DFT results

GaAl3SiO8 [Cm, monoclinic]
functional: r²SCAN
ΔH_f: -2.94 eV/atom

Y2InS [R-3m]
functional: PBEsol
ΔH_f: -1.33 eV/atom

K3CsH4O4 [P1, triclinic]
functional: PBEsol
remark: doubtful: it relaxed to a cell whose proportions differ from the given one's by over 8%
ΔH_f: -1.36 eV/atom

Ca2HgCuP2 [P-6m2]
functional: PET-MAD-S 1.6 (machine-learned potential)
ΔH_f: -0.70 eV/atom